DFT results

crystal & symmetry & case & functional & remark & defect formation energy [eV] \\
\hline
La₆GeBi₂Te₃ & C2/m & neutral Ge-on-Bi antisite (GeBi), 36-atom cell, chemical potentials of the pure elements & DFT-LDA & doubtful: it includes the strain energy of another functional's geometry & 0.7 \\
LaLuCu₂O₂Se₂ & P4mm & neutral O vacancy (VO), 32-atom cell, chemical potentials of the pure elements & SevenNet-0 (machine-learned potential) & - & 5.5 \\
GaAl₅P₃As₃ & Pm & neutral Ga-on-As antisite (GaAs) (site 3 of 3), 24-atom cell, chemical potentials of the pure elements & PET-OMat-S+D3(BJ) (machine-learned potential) & - & 3.0 \\
HfTaSe₃Te & P3m1 & neutral Ta-on-Hf antisite (TaHf), 24-atom cell, chemical potentials of the pure elements & r2SCAN+D3(BJ) & - & 2.1 \\